First-principles data

GGA-PBEsol predicts that a sheet of CdSn5O6 (on the lattice of MgSn5O6) (remark: doubtful) has an ionization energy of 4.98 eV.

GGA-PBE predicts that a two-dimensional (2D) nanosheet of S5SeW3 (+1.5% uniaxial strain along a shortest lattice vector) (remark: doubtful) has an ionization energy of 5.43 eV.

HSE03 predicts that a two-dimensional (2D) nanosheet of SSn (+1.5% biaxial strain in its plane) has an ionization energy of 4.81 eV.

HSE gives a sheet of VReS4 (+1.5% uniaxial strain along a shortest lattice vector) an ionization energy of 6.08 eV.

GGA-PBEsol predicts that a two-dimensional (2D) nanosheet of CuInTe2 has an ionization energy of 4.70 eV.

HSE gives a sheet of SnSSe (remark: doubtful) an ionization energy of 6.84 eV.

GGA-PBEsol gives a two-dimensional (2D) nanosheet of CaI2 (on the lattice of PbI2) an ionization energy of 6.77 eV.

PBE0@PBE gives a two-dimensional (2D) nanosheet of Ga2In4SSe5 (+1.5% biaxial strain in its plane) (remark: doubtful) an ionization energy of 6.73 eV.